Calculated properties

Compound; Space group; Case; experiment; Theory; Remark; Result
La1 Pd6 Te2; I4mm, no. 107; -; -; PET-MAD-S 1.6 (machine-learned potential); -; volume 20 Å³ per atom
Cs2 K2 P3 Sb1 Zn4; Cm, no. 8; -; -; PBEsol; -; energy of mixing from CsKZn2Sb2 and CsKZn2P2 in the P-3m1 structure 26.38 meV/atom
Cu2 Pt1; I41/amd, no. 141; (001) face, film thickness 22.3 Å; -; r2SCAN+SOC; -; work function 5.2 eV
BaRh2In5; -; (010) film, about 8 Å thick (on the ordered crystal's own axes), with Ga for the outermost In; -; MS-PBEl; -; density of states within about 0.2 eV of the Fermi level 0.514 states/eV per atom
Y3IrRhPtZn3; P3; Co substituting for Rh, 1 in 6; -; r2SCAN+rVV10; -; substitution energy 1.7 eV
LiCuNb2Se6; R3; -; -; PBEsol; -; energy of mixing from CuNbSe3 and LiNbSe3 in the R-3 structure 6.466 meV/atom
Ge1 Se4 Sn3; P2/c, no. 13; -; -; PBEsol; -; formation energy -0.4 eV per atom
Ga1 Hf1 Rh6; P4/mmm, no. 123; -; -; TM; -; density of states within about 0.4 eV of the Fermi level 0.857 states/eV per atom
Ba1 Cr1 S2; P4/nmm, no. 129; La_Ba defect, substitution level 1/8; -; PBEsol; doubtful; "net spin moment of the cell 0.372 μB; largest spin moment on one atom 3.199 μB"
Pt2Cu5Ge; Pbam; -; -; PBEsol; -; bulk modulus 189 GPa
Cd3 I3 P1; Pm, no. 6; Si_P defect, substitution level 1/4; -; DD-PBE0; doubtful; calculated widest gap near the Fermi level 0.937 eV
Ba1 O2 Y2; I4/mmm, no. 139; -; -; PBEsol; without LO-TO splitting; highest zone-center phonon frequency 492 cm⁻¹
N3 O1 Ti8; C2/m, no. 12; -; -; r²SCAN; -; density of states within about 0.4 eV of the Fermi level 0.684 states/eV per atom
Cu2 Ga1 Nb1; P4/mmm, no. 123; -; -; HSE06; -; density of states within about 0.4 eV of the Fermi level 0.365 states/eV per atom
Mo1 Ta3; Fm-3m, no. 225; neutral Vac_Ta defect (next to 4 Mo and 4 Ta), 32-atom simulation cell, Ta-rich chemical potentials; -; r2SCAN+rVV10; doubtful: it includes the strain energy of another functional's geometry; formation energy 3.7 eV
Cd2 Ge2 Sr1; I4/mmm, no. 139; -; a = 4.56, c = 11.63 Å (ThCr2Si2 type, X-ray diffraction), density 6.28 g/cm³ (ThCr2Si2 type, X-ray density, X-ray diffraction); r²SCAN; -; "lattice constant a 4.542 Å; lattice constant c 11.60 Å; density 6.354 g/cm³; mean distance to the nearest neighbour 2.821 Å; shortest distance between two atoms 2.530 Å"